Relaxed structures from a DFT study of these cases:
- interstitial I in NiAl (Pm-3m)
- a neutral Al vacancy in NiAl (Pm-3m); reconstructed, with one Ni atom moved from its own site to a site of Al
- I trapped at a vacancy of Al in NiAl (Pm-3m)
- a neutral Ni vacancy in NiAl (Pm-3m)
- I trapped at a vacancy of Ni in NiAl (Pm-3m)
- I migration by the interstitial mechanism in NiAl (Pm-3m); at rest I takes a site of Al and pushes that atom out

They can include metastable forms, forms that only their symmetry keeps from distorting, and reference structures, such as a clean host or a free molecule. Many lattices were held, and may come from another functional. Learned potentials proposed many of the starting structures, and made any amorphous part.

A supercell (54 Al, 1 I and 54 Ni atoms), relaxed in r2SCAN:
109
Lattice="8.5857 0 8.5857 0 8.5857 8.5857 -8.5857 0 8.5857" pbc="T T T"
Ni 0.113 0.03 2.839
Al -1.475 1.406 4.316
Al 1.208 1.357 4.598
Ni -2.86 2.855 5.728
Ni -0.032 2.934 5.775
Ni 2.787 2.944 5.853
Al -4.306 1.441 7.14
Al -1.452 4.291 7.124
Al -1.421 1.435 7.168
Al 1.415 1.433 7.236
Al 1.41 4.32 7.184
Al 4.284 1.442 7.266
Ni -2.81 2.859 8.537
Ni -0.06 5.711 8.488
Ni -2.867 0.028 8.611
Ni -0.005 0.002 8.632
Ni -0.009 2.894 8.59
Ni 2.849 2.891 8.621
Al -7.435 1.241 9.564
Al -4.137 4.441 9.739
Al -4.278 1.542 9.929
Al 1.288 7.045 9.855
Al -1.415 1.444 10.021
Al 1.427 1.439 10.03
Al 4.291 1.43 10.025
Al 7.101 1.401 9.989
Al 1.43 4.307 10.021
Al 4.276 4.298 10.041
Al -1.382 4.36 9.971
Al -1.455 7.16 10.037
Ni -6.52 2.053 11.277
Al 2.726 8.467 11.345
Ni 2.861 2.841 11.428
Ni 8.436 2.823 11.437
Ni -0.012 2.913 11.429
Ni 5.728 2.853 11.437
Ni -2.698 2.994 11.355
Ni -2.887 5.721 11.439
Ni 5.728 5.713 11.447
Ni 2.805 5.854 11.413
Ni -5.078 3.577 11.466
Ni 0.002 5.757 11.464
Al -7.111 4.236 12.825
Al 4.266 4.277 12.85
Al 1.444 1.44 12.855
Al 4.293 1.434 12.883
Al -1.326 1.46 12.864
I -4.229 1.607 12.919
Al -1.394 4.343 12.9
Al 1.44 4.302 12.861
Al 7.143 4.277 12.864
Al 4.317 7.048 12.925
Al -4.264 7.224 12.913
Al -1.43 7.178 12.867
Al 1.35 7.087 13.005
Al -4.152 4.573 13.165
Ni 0.006 2.908 14.312
Ni 2.848 2.874 14.286
Ni 2.836 5.704 14.331
Ni 5.723 5.678 14.279
Ni -5.72 8.58 14.308
Ni 5.75 8.558 14.321
Ni -2.764 2.946 14.434
Ni -0.011 5.714 14.366
Ni -5.794 5.759 14.353
Ni -2.733 5.821 14.426
Ni -0.076 8.494 14.426
Ni 2.807 8.514 14.4
Ni -2.842 8.582 14.36
Al 1.422 1.427 15.632
Al 7.131 7.111 15.607
Al -1.415 1.443 15.734
Al 1.441 4.291 15.748
Al 4.28 4.279 15.694
Al 4.284 7.142 15.732
Al -7.168 7.169 15.702
Al -4.284 7.157 15.742
Al -4.286 4.326 15.813
Al -1.404 4.327 15.785
Al 1.413 7.138 15.801
Al -1.417 7.164 15.851
Ni 8.41 8.424 17.014
Ni -0.032 2.949 17.142
Ni 5.796 5.805 17.068
Ni 5.728 8.567 17.134
Ni 2.803 2.847 17.178
Ni -2.843 2.873 17.185
Ni -5.73 5.742 17.167
Ni -2.83 5.709 17.195
Ni 0.031 5.697 17.238
Ni 2.832 5.734 17.156
Ni -5.678 8.537 17.172
Ni 2.867 8.57 17.184
Al -4.214 7.093 18.542
Al -1.437 4.293 18.624
Al -1.406 7.142 18.623
Al 1.437 7.155 18.621
Al 4.312 7.187 18.574
Al 1.48 4.26 18.661
Ni 0.021 5.69 20.048
Ni 2.92 5.869 20.049
Ni -2.859 8.538 19.975
Ni -0.002 8.581 20.028
Ni 2.868 8.573 20.026
Ni 5.721 8.583 20.028
Al -1.428 7.145 21.433
Al 1.43 7.163 21.453
Ni 0.019 5.69 22.83
Ni -0.012 8.575 22.855

A supercell (54 Al, 1 I and 54 Ni atoms), relaxed in r2SCAN:
109
Lattice="8.5857 0 8.5857 0 8.5857 8.5857 -8.5857 0 8.5857" pbc="T T T"
Ni 0.129 0.015 2.848
Al -1.458 1.4 4.318
Al 1.249 1.235 4.647
Ni -5.687 0.017 5.737
Ni -2.876 2.832 5.738
Ni -2.865 0.009 5.76
Ni -0.088 2.815 5.85
Ni 2.915 2.791 5.845
Al -1.444 4.283 7.143
Al -4.306 1.441 7.171
Al -1.461 1.415 7.21
Al 1.424 1.411 7.25
Al 4.307 1.415 7.183
Al 1.436 4.284 7.25
Ni -0.045 5.717 8.516
Ni -0.02 0.004 8.639
Ni 5.733 2.85 8.589
Ni -5.719 2.854 8.594
Ni -2.834 2.855 8.56
Ni -0.023 2.87 8.612
Ni 2.875 2.854 8.623
Ni -2.899 0.052 8.659
Al -7.397 1.312 9.63
Al -4.126 4.483 9.717
Al 1.328 7.058 9.887
Al -1.44 1.445 10.049
Al 1.43 1.434 10.036
Al 4.302 1.425 10.013
Al 7.105 1.379 9.977
Al -1.391 4.332 9.997
Al 1.435 4.295 10.041
Al 4.281 4.283 10.043
Al -1.436 7.165 10.036
Al -4.278 1.562 10.051
Ni -0.011 0.014 11.446
Ni -6.413 1.965 11.398
Ni 8.451 2.746 11.37
Ni 2.865 2.837 11.433
Ni 5.734 2.83 11.435
Ni -0.019 2.88 11.445
Ni -5.055 3.577 11.41
Ni -2.871 5.709 11.439
Ni 5.731 5.707 11.448
Ni -0.004 5.753 11.449
Ni 2.839 5.84 11.444
Al 2.811 8.433 11.44
Ni -2.952 0.009 11.463
Ni -2.734 2.953 11.459
Ni -2.861 8.585 11.462
I -7.1 4.27 12.835
Al -1.433 1.444 12.862
Al 4.295 1.431 12.878
Al 1.436 1.452 12.864
Al -4.294 1.558 12.854
Al -1.371 4.334 12.913
Al 1.436 4.295 12.877
Al 4.264 4.279 12.858
Al 7.079 4.255 12.872
Al 4.362 7.074 12.945
Al -4.264 7.192 12.909
Al -1.437 7.168 12.87
Al 1.334 7.054 13.017
Al -4.051 4.437 13.15
Ni -2.893 0.045 14.252
Ni -0.015 0.01 14.269
Ni -0.012 2.87 14.312
Ni 2.869 2.858 14.297
Ni 2.86 5.722 14.335
Ni 5.737 5.683 14.299
Ni 8.55 5.754 14.314
Ni 2.934 8.548 14.317
Ni -2.824 2.822 14.362
Ni -0.048 5.728 14.401
Ni -5.664 5.803 14.419
Ni -2.782 5.84 14.426
Ni -0.136 8.492 14.452
Al 7.127 7.169 15.622
Al -1.423 1.425 15.72
Al 1.43 1.428 15.659
Al -1.448 4.295 15.748
Al 1.436 4.287 15.725
Al 4.289 4.289 15.691
Al 4.302 7.148 15.73
Al -7.15 7.173 15.714
Al -4.279 4.294 15.805
Al -4.274 7.186 15.786
Al 1.424 7.17 15.775
Al -1.457 7.167 15.868
Ni 8.467 8.462 17.043
Ni -0.059 2.926 17.111
Ni 2.829 5.761 17.13
Ni 5.831 5.818 17.063
Ni 5.74 8.578 17.121
Ni -5.721 5.731 17.175
Ni -2.836 5.684 17.197
Ni -0.001 5.714 17.204
Ni -5.68 8.566 17.211
Ni 2.882 8.581 17.174
Al 1.464 4.26 18.531
Al -4.215 7.076 18.549
Al -1.437 4.279 18.614
Al -1.448 7.175 18.628
Al 1.429 7.173 18.603
Al 4.348 7.21 18.55
Ni 2.975 5.912 19.948
Ni -0.049 5.768 19.983
Ni 2.895 8.583 20.015
Al -1.439 7.166 21.438
Al 1.454 7.248 21.456

A supercell (54 Al, 1 I and 54 Ni atoms), relaxed in r2SCAN:
109
Lattice="8.5857 0 8.5857 0 8.5857 8.5857 -8.5857 0 8.5857" pbc="T T T"
Al -1.635 1.347 4.19
I 1.572 1.353 4.196
Ni 0.01 4.824 5.006
Ni -0.097 0.061 5.785
Al -0.153 2.745 5.765
Ni -2.838 2.842 5.816
Al 1.401 4.413 7.141
Al -4.284 1.425 7.151
Al 4.288 1.431 7.156
Al -1.423 4.482 7.181
Al -1.539 1.312 7.273
Al 1.477 1.373 7.287
Ni -0.036 2.875 8.504
Ni -5.659 2.872 8.571
Ni -2.802 2.922 8.553
Ni 2.818 2.918 8.556
Ni 5.681 2.862 8.586
Ni 2.886 5.707 8.613
Ni -5.604 0.085 8.664
Ni 5.628 0.096 8.664
Ni 0.021 5.82 8.695
Al -7.167 1.449 9.895
Al -4.146 1.435 9.978
Al -1.393 1.423 10.027
Al 1.396 1.432 10.029
Al 4.17 1.431 9.997
Al 7.16 1.444 9.999
Al -4.242 4.322 9.987
Al -1.402 4.325 10.002
Al 1.408 4.303 10.005
Al 4.259 4.295 10.015
Al -1.473 7.182 10.024
Al 1.468 7.196 10.043
Ni -5.524 2.828 11.269
Ni 5.591 2.772 11.311
Ni -2.784 2.892 11.396
Ni -0.006 2.882 11.433
Ni 2.811 2.869 11.425
Ni 2.852 5.738 11.436
Ni -2.852 5.754 11.434
Ni -0.005 5.753 11.41
Ni -0.072 8.546 11.388
Ni 8.492 2.989 11.485
Al -6.754 4.269 12.642
Al 6.766 4.176 12.683
Al -1.397 1.441 12.874
Al 1.423 1.436 12.878
Al 4.243 1.447 12.873
Al -4.131 1.467 12.862
Al -4.187 4.295 12.863
Al -1.411 4.306 12.875
Al 1.41 4.279 12.88
Al 4.202 4.281 12.875
Al 1.409 7.052 12.892
Al 4.301 7.14 12.883
Al -4.294 7.15 12.881
Al -1.437 7.152 12.881
Ni -2.876 0.011 14.268
Ni 2.898 0.01 14.272
Ni -2.844 2.881 14.346
Ni -0.01 2.855 14.328
Ni 2.863 2.87 14.333
Ni -5.706 5.734 14.315
Ni -2.842 5.732 14.303
Ni -0.015 5.701 14.328
Ni 2.846 5.725 14.321
Ni 5.714 5.731 14.288
Ni -2.891 8.563 14.305
Ni -0.003 0.143 14.363
Ni -5.638 2.932 14.414
Ni 2.918 8.524 14.361
Al 1.462 1.471 15.744
Al -1.435 4.298 15.748
Al 1.434 4.291 15.741
Al 4.296 4.31 15.725
Al -1.429 7.12 15.749
Al 1.404 7.14 15.737
Al 4.261 7.146 15.749
Al -4.248 7.153 15.743
Al -1.459 1.468 15.763
Al -4.269 4.329 15.753
Al -6.878 7.323 15.892
Al 6.887 7.323 15.881
Ni -0.016 2.88 17.169
Ni -2.866 5.716 17.184
Ni 0.006 5.7 17.192
Ni 2.862 5.718 17.167
Ni 5.685 5.733 17.197
Ni -2.849 8.508 17.219
Ni 2.843 8.544 17.189
Ni -0.01 8.552 17.198
Al -1.48 4.284 18.56
Al 1.469 4.267 18.555
Al -4.275 7.128 18.588
Al -1.413 7.124 18.618
Al 1.42 7.14 18.606
Al 4.282 7.172 18.575
Ni 0.009 5.665 19.923
Ni -5.569 8.562 19.946
Ni -2.921 5.771 20.001
Ni 2.948 5.803 19.955
Ni -0.003 8.542 20.05
Ni 2.816 8.556 20.049
Ni 5.642 8.565 19.986
Ni -2.801 8.542 20.05
Al -1.367 7.088 21.511
Al 1.386 7.108 21.509
Ni 0.008 6.426 23.514
Ni -0.007 8.558 25.712

A supercell (54 Al, 1 I and 54 Ni atoms), relaxed in r2SCAN:
109
Lattice="8.5857 0 8.5857 0 8.5857 8.5857 -8.5857 0 8.5857" pbc="T T T"
Ni -0.113 0.04 2.904
I 2.72 1.13 4.032
Al -1.785 1.35 4.217
Al 0.516 1.776 4.589
Ni -0.008 5.764 5.771
Ni 0.01 3.218 6.096
Al -1.399 1.456 7.103
Al -4.3 1.437 7.154
Al 1.4 1.455 7.201
Al 4.324 1.457 7.188
Al -1.563 4.366 7.225
Al 1.522 4.423 7.281
Ni -2.801 0.033 8.559
Ni -0.004 0.006 8.571
Ni 5.711 0 8.577
Ni 8.532 0.013 8.567
Ni -2.859 2.839 8.578
Ni -5.722 2.855 8.608
Ni -0.004 2.911 8.626
Ni 2.871 2.874 8.614
Ni -0.062 5.713 8.569
Al -7.179 1.409 9.957
Al -4.268 1.409 9.989
Al -1.387 1.427 10
Al 1.441 1.438 10.017
Al 4.271 1.437 10.017
Al 7.097 1.414 9.991
Al -4.257 4.332 9.963
Al -1.428 4.323 10.009
Al 1.431 4.311 10.03
Al 4.303 4.308 10.018
Al 1.237 7.091 9.956
Al -1.473 7.162 10.023
Ni -2.802 2.896 11.309
Ni -5.699 3.142 11.309
Ni 0.014 2.894 11.394
Ni 2.862 2.908 11.428
Ni 5.693 2.907 11.4
Ni -2.874 5.717 11.448
Ni 2.872 5.692 11.419
Ni -2.769 0.023 11.474
Ni -0.055 5.706 11.468
Ni 5.786 5.697 11.486
Al -1.181 1.421 12.868
Al 1.473 1.437 12.883
Al 4.208 1.432 12.879
Al 7.192 4.233 12.904
Al -4.257 4.334 12.906
Al -1.442 4.263 12.883
Al 1.431 4.285 12.88
Al 4.287 4.287 12.882
Al -7.189 4.351 12.906
Al -1.488 7.131 12.864
Al 1.407 7.085 12.858
Al 4.319 7.121 12.857
Al -4.314 7.159 12.886
Al -3.585 1.653 13.06
Ni 2.853 2.883 14.328
Ni 5.702 2.882 14.335
Ni -2.852 5.743 14.334
Ni -0.014 5.714 14.292
Ni 2.865 5.738 14.307
Ni 5.729 5.713 14.279
Ni -5.713 5.76 14.322
Ni -0.081 8.433 14.308
Ni 5.781 8.475 14.329
Ni 0.019 2.899 14.357
Ni -2.897 8.544 14.357
Ni -5.723 8.567 14.361
Ni -5.73 3.024 14.455
Ni -2.8 3.079 14.541
Ni 2.886 8.417 14.604
Al -1.438 1.435 15.719
Al 1.433 1.433 15.739
Al 1.444 4.297 15.745
Al 4.272 4.292 15.743
Al -1.348 4.347 15.792
Al -4.305 4.372 15.818
Al -1.438 7.145 15.764
Al 1.381 7.109 15.77
Al 4.343 7.095 15.777
Al -7.155 7.169 15.759
Al -4.284 7.158 15.757
Al 7.151 7.151 15.763
Ni -5.715 8.559 17.142
Ni -2.854 2.888 17.19
Ni -0.012 2.853 17.165
Ni -2.801 5.713 17.155
Ni 0.007 5.745 17.193
Ni 2.85 5.72 17.164
Ni 5.707 5.755 17.205
Ni 2.857 8.581 17.162
Ni -5.697 5.812 17.26
Al -4.075 7.09 18.543
Al -1.444 4.324 18.588
Al 1.394 4.325 18.562
Al 4.249 7.143 18.588
Al -1.385 7.163 18.61
Al 1.44 7.154 18.599
Ni -5.709 8.144 19.585
Ni -0.082 2.876 19.849
Ni -0.004 5.712 20.04
Ni 2.856 5.723 20.033
Ni 5.626 8.518 19.967
Ni 0.049 8.56 20.009
Ni 2.851 8.563 20.007
Al -1.387 7.14 21.464
Al 1.44 7.16 21.473
Ni 0.016 8.543 22.928

A supercell (54 Al, 1 I and 54 Ni atoms), relaxed in r2SCAN:
109
Lattice="8.5857 0 8.5857 0 8.5857 8.5857 -8.5857 0 8.5857" pbc="T T T"
Ni 0.025 0.004 2.844
Al -1.371 1.404 4.229
Al 1.432 1.432 4.288
Ni -2.78 2.744 5.61
Ni -0.023 0.002 5.698
Ni 2.831 0.019 5.716
Ni 5.732 0.001 5.745
Ni 0.02 2.827 5.685
Ni 2.843 2.862 5.705
Al -4.342 1.366 7.121
Al -1.402 1.415 7.15
Al -1.16 4.278 7.142
Al 1.418 1.459 7.163
Al 4.28 1.455 7.155
Al 1.489 4.295 7.153
Ni -2.88 0.005 8.551
Ni 2.855 0.047 8.619
Ni 0.005 2.826 8.624
Ni 2.852 2.849 8.623
Ni 5.71 2.835 8.593
Ni 0.04 5.723 8.625
Ni -0.062 0.038 8.655
Ni -2.801 2.721 8.663
Ni -2.756 5.883 8.775
Ni -5.716 2.714 8.873
Al -7.185 1.378 10.042
Al 1.413 1.43 10.023
Al 4.325 1.417 9.98
Al 7.203 1.45 9.96
Al -1.407 4.277 10.032
Al 1.449 4.284 10.027
Al 4.289 4.29 10.008
Al 1.454 7.143 10.023
Al -1.322 7.176 10.024
Al -4.251 1.373 10.078
Al -1.439 1.43 10.087
Al -4.307 4.296 10.122
Ni 2.88 2.791 11.361
Ni 5.771 2.86 11.396
Ni -2.844 5.721 11.428
Ni 0.026 5.699 11.449
Ni 2.871 0.029 11.465
Ni -5.741 2.839 11.466
Ni -2.863 2.863 11.475
Ni -0.002 2.878 11.466
Ni 2.851 5.723 11.477
Ni 5.703 5.706 11.476
Ni 2.866 8.578 11.469
Ni -2.915 0.034 11.556
Al 4.539 1.251 12.722
Al 1.288 1.359 12.83
Al 4.27 4.257 12.808
Al 7.197 4.263 12.839
Al -4.261 7.127 12.833
Al -1.47 7.203 12.813
Al 1.422 7.191 12.844
Al -4.315 1.441 12.913
Al -1.429 1.463 12.927
Al -7.149 4.295 12.866
Al -4.303 4.296 12.891
Al -1.449 4.261 12.877
Al 1.484 4.25 12.885
Al 4.254 7.133 12.925
Ni 3.019 2.395 13.778
Ni -0.104 5.811 14.051
Ni 5.859 5.787 14.135
Ni -5.691 8.498 14.215
Ni -2.9 2.845 14.305
Ni -5.723 5.751 14.276
Ni -2.856 5.754 14.258
Ni 0.086 2.976 14.44
Ni 2.634 5.846 14.399
Ni -2.814 8.545 14.35
Al 2.438 3.588 15.42
Al 1.469 1.287 15.706
Al -1.415 1.445 15.731
Al -4.321 4.306 15.742
Al -1.634 4.284 15.739
Al -7.131 7.127 15.731
Al -4.294 7.131 15.735
Al 7.186 7.144 15.738
Al 4.268 7.274 15.748
I 4.769 4.428 15.798
Al -1.403 7.108 15.753
Al 1.375 7.348 15.791
Al 0.715 4.934 15.934
Ni 0.096 2.859 17.081
Ni 2.723 5.749 17.13
Ni -8.555 8.573 17.144
Ni -5.715 5.737 17.19
Ni -2.889 5.769 17.235
Ni -5.708 8.56 17.209
Ni 5.759 8.581 17.154
Ni -0.19 5.998 17.56
Al -1.436 4.274 18.585
Al 1.408 4.325 18.611
Al -4.312 7.155 18.643
Al 4.255 7.165 18.596
Al 1.463 7.218 18.653
Al -1.599 7.277 18.719
Ni 5.805 8.536 19.895
Ni 0.025 2.867 19.989
Ni 2.847 5.743 20.03
Ni -0.034 8.581 20.029
Ni -0.024 5.757 20.066
Al 1.427 7.15 21.45
Al -1.412 7.206 21.455
Ni 0.017 5.738 22.832
Ni -0.015 8.556 22.907

A supercell (54 Al, 1 I and 54 Ni atoms), relaxed in r2SCAN:
109
Lattice="8.5857 0 8.5857 0 8.5857 8.5857 -8.5857 0 8.5857" pbc="T T T"
Al -1.611 1.347 4.207
I 1.563 1.335 4.163
Ni 0.523 4.512 5.185
Ni -0.101 0.069 5.822
Ni -2.816 2.824 5.795
Al -0.18 2.609 5.9
Al -4.298 1.39 7.126
Al 4.287 1.475 7.153
Al -1.436 4.453 7.158
Al -1.609 1.25 7.329
Al 1.518 1.348 7.331
Al 1.437 4.34 7.281
Ni -5.636 2.85 8.523
Ni -0.068 2.817 8.535
Ni -2.818 2.942 8.542
Ni 2.863 2.889 8.61
Ni -2.879 5.721 8.603
Ni 2.862 5.724 8.61
Ni -0.017 5.818 8.615
Ni 5.659 0.138 8.65
Al -7.142 1.446 9.863
Al -4.137 1.356 9.863
Al -1.402 1.389 10.019
Al 1.421 1.435 10.045
Al 7.156 1.476 10.023
Al -4.267 4.321 9.99
Al -1.399 4.316 9.997
Al 1.408 4.295 10.023
Al 4.272 4.295 10.034
Al -1.456 7.185 10.024
Al 1.442 7.165 10.015
Al 4.254 1.474 10.051
Ni -5.462 2.659 11.182
Ni -2.797 2.854 11.355
Ni -0.011 2.87 11.428
Ni 5.694 2.888 11.442
Ni -2.842 5.746 11.418
Ni -0.006 5.741 11.426
Ni -0.065 8.551 11.38
Ni 2.848 2.867 11.46
Ni 2.856 5.736 11.45
Ni 5.695 5.725 11.45
Al -6.604 4.235 12.335
Al -4.145 4.27 12.83
Al -4.136 1.448 12.861
Al -1.406 1.444 12.857
Al 1.431 1.424 12.879
Al 4.261 1.435 12.887
Al -1.407 4.292 12.86
Al 1.43 4.276 12.878
Al 4.282 4.297 12.9
Al 7.016 4.337 12.868
Al -4.286 7.147 12.887
Al -1.427 7.146 12.882
Al 1.418 7.06 12.888
Al 4.291 7.164 12.868
Ni -5.721 5.64 14.233
Ni -2.871 0.027 14.302
Ni -0.037 0.108 14.349
Ni 0.001 2.845 14.306
Ni -2.843 2.88 14.328
Ni 2.88 2.871 14.321
Ni -2.854 5.707 14.292
Ni 0.001 5.702 14.309
Ni 2.881 5.74 14.316
Ni 5.693 5.813 14.325
Ni -2.895 8.527 14.316
Ni -5.715 8.555 14.293
Ni -5.724 2.978 14.367
Ni 2.927 8.549 14.375
Al 1.451 1.445 15.716
Al -4.284 4.307 15.748
Al -1.424 4.292 15.734
Al 1.449 4.291 15.717
Al 4.307 4.316 15.712
Al -4.317 7.09 15.706
Al -1.427 7.085 15.736
Al 1.424 7.145 15.736
Al -1.45 1.482 15.758
Al -7.09 7.196 15.762
Al 4.285 7.184 15.764
Al 6.97 7.342 15.921
Ni 0.007 0.026 17.177
Ni -2.878 2.898 17.187
Ni -0.019 2.879 17.153
Ni -2.865 5.686 17.174
Ni 0.014 5.705 17.164
Ni 2.89 5.748 17.152
Ni -2.877 8.388 17.187
Ni -0.006 8.53 17.203
Ni -5.684 8.561 17.152
Ni 2.886 8.564 17.217
Al 1.478 4.268 18.459
Al 4.344 7.205 18.548
Al -1.442 4.305 18.595
Al -4.281 7.083 18.59
Al -1.397 7.09 18.627
Al 1.422 7.148 18.596
Ni 2.992 5.927 19.903
Ni -5.585 8.553 19.893
Ni -0.061 2.977 20.04
Ni 0.076 5.637 20.026
Ni -2.841 8.556 19.995
Ni 0.015 8.555 20.026
Ni 2.854 8.581 20.041
Ni 5.674 8.566 20.005
Al -1.449 7.189 21.407
Al 1.399 7.114 21.495
Ni -0.266 6.291 23.176

A supercell (54 Al, 1 I and 54 Ni atoms), relaxed in r2SCAN:
109
Lattice="8.5857 0 8.5857 0 8.5857 8.5857 -8.5857 0 8.5857" pbc="T T T"
I 1.414 1.447 4.227
Al -1.637 1.136 4.375
Ni 5.697 0.03 5.751
Ni -0.191 3.087 5.784
Al -4.264 1.44 7.137
Al -1.455 1.44 7.146
Al 1.377 1.464 7.207
Al 4.275 1.465 7.155
Al 1.447 4.291 7.178
Al -1.51 4.332 7.337
Ni -0.042 0.004 8.58
Ni 5.763 0.044 8.594
Ni 2.764 0.054 8.616
Ni -5.744 2.839 8.602
Ni -2.886 2.829 8.624
Ni 5.716 2.83 8.587
Ni -0.027 2.889 8.576
Ni 2.85 2.875 8.575
Ni 0.019 5.744 8.579
Ni 2.885 5.699 8.599
Al -7.042 1.17 9.784
Al -4.27 1.405 10.002
Al 4.233 1.4 9.963
Al -1.426 1.452 10.012
Al 1.4 1.47 10.025
Al 7.184 1.477 10.04
Al -4.276 4.332 9.979
Al -1.444 4.307 10.025
Al 1.429 4.292 10.017
Al 4.293 4.283 9.997
Al -1.458 7.117 9.985
Al 1.456 7.098 10.009
Ni -5.615 2.935 11.334
Ni -2.845 0.028 11.401
Ni 2.846 0.002 11.435
Ni 0.002 0.059 11.411
Ni 5.478 2.763 11.389
Ni -2.875 2.886 11.421
Ni 0.006 2.891 11.449
Ni 2.85 2.866 11.445
Ni 5.857 5.562 11.447
Ni -2.887 5.723 11.413
Ni -0.013 5.695 11.429
Ni 2.905 5.697 11.441
Ni -0.081 8.474 11.362
Al 7.495 3.365 12.139
Al 1.431 7.056 12.849
Al -4.203 1.441 12.854
Al 1.429 1.431 12.881
Al 4.245 1.39 12.902
Al -1.412 1.472 12.88
Al -4.287 4.3 12.865
Al -1.434 4.289 12.872
Al 1.438 4.277 12.876
Al 4.271 4.318 12.903
Al -7.117 4.377 12.856
Al -1.461 7.078 12.865
Al 4.338 7.138 12.852
Al -4.281 7.152 12.861
Al 6.946 5.043 13.54
Ni 5.806 2.937 14.188
Ni -5.687 2.921 14.349
Ni -2.862 2.872 14.301
Ni 0.015 2.861 14.33
Ni 2.879 2.853 14.305
Ni -5.7 5.733 14.317
Ni -2.885 5.689 14.302
Ni 0.024 5.711 14.305
Ni 2.819 5.752 14.338
Ni -5.691 8.549 14.318
Ni -0.075 8.487 14.35
Ni 2.888 8.584 14.304
Ni -8.325 5.838 14.397
Ni -2.928 8.483 14.404
Ni 5.305 5.883 14.609
Al -1.43 1.436 15.721
Al 1.479 1.394 15.69
Al -4.274 4.284 15.747
Al -1.421 4.274 15.706
Al 1.446 4.296 15.71
Al -1.449 7.116 15.741
Al 7.13 7.117 15.684
Al 1.412 7.193 15.728
Al 4.247 4.212 15.782
Al -4.267 7.079 15.752
Al -7.09 7.199 15.805
Al 4.197 7.352 15.851
Ni 0.081 2.814 17.055
Ni 0.014 5.769 17.101
Ni 2.887 5.801 17.102
Ni -5.568 8.493 17.135
Ni 8.506 8.533 17.131
Ni -2.839 5.688 17.165
Ni 5.644 5.792 17.188
Ni -2.835 8.567 17.175
Al -1.369 4.275 18.415
Al 1.535 4.506 18.474
Al -4.208 7.079 18.619
Al -1.411 7.132 18.609
Al 1.39 7.179 18.613
Al 4.25 7.185 18.598
Ni 0.536 2.828 19.458
Ni 5.692 8.562 19.938
Ni 2.88 5.764 20.027
Ni -5.621 8.466 19.98
Ni -0.115 5.623 20.13
Al 1.441 7.199 21.429
Al -1.408 7.367 21.422
Ni 0.022 8.58 22.931

A supercell (54 Al, 1 I and 54 Ni atoms), relaxed in r2SCAN:
109
Lattice="8.5857 0 8.5857 0 8.5857 8.5857 -8.5857 0 8.5857" pbc="T T T"
Ni -0.013 2.848 2.942
Al -1.482 1.379 4.279
Al 1.373 1.35 4.352
Ni 2.869 0.031 5.715
Ni -2.847 0.015 5.775
Ni -2.892 2.812 5.774
Ni -0.286 2.576 5.921
Al 4.316 1.444 7.136
Al -4.279 1.364 7.161
Al 1.427 1.452 7.159
Al -1.409 4.288 7.159
Al -1.535 1.328 7.316
Al 1.418 4.279 7.308
Ni 2.844 0.051 8.529
Ni 5.842 0.116 8.47
Ni -5.534 2.802 8.478
Ni -2.81 5.704 8.53
Ni -0.053 2.809 8.622
Ni 2.9 2.848 8.575
Ni -2.884 2.885 8.618
Ni 2.864 5.725 8.619
Ni -0.013 5.761 8.576
Al -7.162 1.316 10.046
Al -4.306 1.427 10.042
Al -1.449 1.412 10.044
Al 1.439 1.449 10.018
Al 4.324 1.468 9.98
Al -1.412 4.301 10.019
Al 1.426 4.287 10.03
Al 4.277 4.292 10.028
Al 1.431 7.138 10.028
Al -1.392 7.184 9.98
Al 7.119 1.394 10.082
Al -4.23 4.345 10.059
Ni -2.861 0 11.446
Ni 2.938 0.118 11.428
Ni -0.009 2.852 11.433
Ni -2.744 5.799 11.428
Ni 2.892 2.833 11.454
Ni 5.7 2.835 11.471
Ni -2.873 2.863 11.451
Ni 2.871 5.732 11.465
Ni 5.72 5.728 11.484
Ni -0.028 5.752 11.455
Ni -2.915 8.531 11.457
Ni -0.025 8.561 11.472
Ni 2.868 8.581 11.484
Ni -5.732 2.689 11.594
Al -6.553 4.891 11.659
Al -1.419 1.442 12.848
Al -4.252 4.344 12.833
Al 1.437 4.298 12.808
Al -4.253 1.411 12.894
Al 1.444 1.441 12.86
Al 4.304 1.43 12.901
Al 7.074 4.233 12.938
Al -1.42 4.305 12.86
Al 4.291 4.287 12.884
Al -1.431 7.165 12.901
Al 1.426 7.152 12.884
Al 4.305 7.165 12.866
Al -4.225 7.221 13.085
Al -7.528 3.922 13.454
Ni -5.84 5.607 14.229
Ni -2.845 0.015 14.264
Ni 2.838 0.009 14.334
Ni 2.911 2.828 14.301
Ni -5.62 2.851 14.334
Ni -2.866 2.9 14.27
Ni 0 2.861 14.265
Ni -2.851 5.699 14.335
Ni 5.756 5.73 14.301
Ni -0.032 5.773 14.301
Ni 2.919 5.78 14.274
Ni -0.049 8.556 14.359
Al 1.472 4.333 15.426
Al -1.439 1.421 15.595
Al 1.433 1.437 15.722
Al -4.302 4.312 15.743
Al -1.423 4.294 15.722
Al 4.33 4.318 15.699
Al -7.134 7.145 15.743
Al -1.497 7.168 15.746
Al 1.457 7.192 15.699
Al 4.35 7.212 15.658
Al 7.169 7.176 15.723
Al -4.33 7.117 15.765
Ni 0.01 0.008 17.142
Ni -0.237 2.622 17.111
Ni -2.852 2.87 17.141
Ni -0.06 5.915 17.064
Ni 2.995 5.856 17.079
Ni -2.865 5.708 17.176
Ni -2.918 8.528 17.248
Ni -5.738 8.581 17.177
Ni 0.023 8.565 17.203
I 1.296 4.16 18.017
Al 4.495 7.354 18.291
Al -1.546 4.284 18.632
Al -4.311 7.135 18.63
Al -1.433 7.14 18.628
Al 1.483 7.218 18.643
Ni 3.469 6.333 19.867
Ni 0.002 8.575 20.037
Ni -0.17 5.712 20.18
Al 1.483 7.194 21.417
Al -1.449 7.193 21.479
Ni -0.01 5.828 22.921
Ni 0.039 8.58 22.855
